Calculated properties

AgZn2BO4(100) surface (I-42m), 7.1-Å-thick slab
functional: HSE03
valence band maximum below the vacuum level: 7.2 eV

NaFeGe2O6(110) surface (C2/c), 13.1-Å-thick slab
functional: DFT (LDA)
remark: not the ground state
valence band maximum below the vacuum level: 6.6 eV

Y2ScGaN4(010) surface (C2/m), 8.1-Å-thick slab
functional: r2SCAN+D3(BJ)
valence band maximum below the vacuum level: 3.5 eV

delafossite ScCuO2(11-20) surface (R-3m), 4.8-Å-thick slab
functional: r2SCAN+D3(BJ)-ATM
valence band maximum below the vacuum level: 4.1 eV

Ba2Zn2O2SeTe (P3m1), (11-20) surface, 4.2 Å film
functional: DFT (PBEsol)
valence band maximum below the vacuum level: 4.4 eV

zinc oxide(100) surface (Pnma), 8.5-Å-thick slab
functional: DFT (LDA)
valence band maximum below the vacuum level: 6.1 eV
experiment: ZnO (P63mc): ionisation energy = 8 eV (approximate)

MgCd2Zn2Se5 (R3m), (11-20) surface, 8.3 Å film
functional: r2SCAN+D3(BJ)-ATM
valence band maximum below the vacuum level: 6.0 eV

MgPb2Sn2S5 (R3m), (11-20) surface, 4.0 Å film
functional: DFT (LDA)
valence band maximum below the vacuum level: 5.0 eV